Simulation summary

At the DFT-PBEsol level, ScAsS₃Se (P1) shows a bulk modulus of 26 GPa.

According to vdW-DF3-opt2, CdSn (Pm3̄m) has a volume of 25.0 Å³/atom.

At the N12 level, Sr₃AsCl₃ (Pm3̄m) shows a static permittivity of 10.5.

At the DFT (LDA) level, HfRu2Ge (Fm-3m) shows a volume of 14.5 Å³/atom.

At the DFT-PBEsol level, InGa₂AlAs₄ (I4̄2m) shows a lowest optical phonon at the zone centre (negative if imaginary) of 65.39 cm⁻¹.

At the DFT-r2SCAN level, MgCdZnS₃ (Imm2) shows a lattice constant a of 3.974 Å, a lattice constant b of 3.978 Å, a lattice constant c of 17.04 Å, a density of 3.678 g/cm³, a mean distance to the nearest neighbour of 2.415 Å and a mean distance from S to its 4 nearest neighbours of 2.445 Å.

At the SCAN level, V₂Pd (P4/nmm) (under 2 GPa pressure) shows a density of states within about 0.2 eV of the Fermi level of 0.865 states/eV per atom.

At the DSH level, HfTi2ZrO8 (Imm2) shows a computed band gap of 4.82 eV.

According to optB88-vdW, Ba3GeN (Pm-3m) (on the lattice of Ba3SnN) has a density of states within about 0.2 eV of the Fermi level of 1.470 states/eV per atom.

At the MACE-MPA-0 (machine-learned potential) level, SrCa₂Ni₃Si₆ (C2/m) shows a bulk modulus of 89 GPa.

According to HSE06+D3(BJ), PtSeTe (P3̄m1) (under uniaxial strain of -0.75% in the [11̄00] direction) has a computed band gap of 0.00 eV.

At the DFT-r2SCAN level, TaNb₂Sb₃ (Imm2) shows a volume of 21.2 Å³/atom.